Simulation summary

TaCoCuAl (space group F-43m), Ir substituting for Co, 1 in 8 | PET-OMat-S (machine-learned potential) | substitution energy: -0.77 eV
Rh3Ir3Sc2B4 (space group P2/m), Pt_Rh center (site 1 of 3), 1/6 substitution | BLYP (remark: doubtful: it includes the strain energy of another functional's geometry) | substitution energy: 0.15 eV
Ti4N5 (space group I4/m), W_Ti center, 1/16 substitution | DFT-HSE06 (remark: doubtful: it includes the strain energy of another functional's geometry) | substitution energy: 2.82 eV
Co8RuS8 (space group I4/mmm), Cl_S center (4-fold site), 1/16 substitution | PET-OMat-S (machine-learned potential) | substitution energy: 1.06 eV
α-SnS (space group Pnma), Co substituting for Sn, 1 in 16 | r²SCAN+rVV10 | substitution energy: 1.19 eV
SnTi2Mg (space group P4/mmm), In_Mg center, 1/8 substitution | r²SCAN+rVV10 | substitution energy: -0.43 eV
GeBi4Te7 (space group P-3m1), Sb substituting for Bi (site 2 of 2), 1 in 12 | DFT-r2SCAN (remark: doubtful: it includes the strain energy of another functional's geometry) | substitution energy: 0.34 eV
ScYSe2 (space group R-3m), Te_Se center, 1/14 substitution | DFT-r2SCAN | substitution energy: 1.16 eV
Ga4CaO7 (space group C2/c), Se_O center (site 1 of 4), 1/14 substitution | DFT-PBEsol | substitution energy: 3.78 eV
GaTa2C MAX phase (space group P63/mmc), Al_Ta center, 1/16 substitution | DFT-PBEsol | substitution energy: 1.74 eV
PbPt5Si (space group P4/mmm), Bi_Si center, 1/4 substitution | DFT-PBEsol | substitution energy: 3.76 eV
Pd2Pt5Sc (space group C2/m), Ni_Pt center (next to 8 Pt and 4 Sc), 1/20 substitution | DFT-HSE06 (remark: doubtful) | substitution energy: -0.20 eV
Mo4Ge3Si5 (space group P4mm), Nb_Mo center (site 4 of 4), 1/16 substitution | OFR2 (remark: doubtful: it includes the strain energy of another functional's geometry) | substitution energy: -0.10 eV
In3PdRh2Mg3 (space group P-62m), Co_Rh center, 1/6 substitution | DFT-HSE06 | substitution energy: 1.78 eV
Pd13In3 (space group Amm2), Ga substituting for In (next to 1 In and 11 Pd), 1 in 6 | r²SCAN+D3(BJ) (remark: doubtful: it includes the strain energy of another functional's geometry) | substitution energy: 0.04 eV
W (space group Pm-3n), Cu substituting for W (12-fold site), 1 in 32 | r²SCAN+SOC | substitution energy: 1.13 eV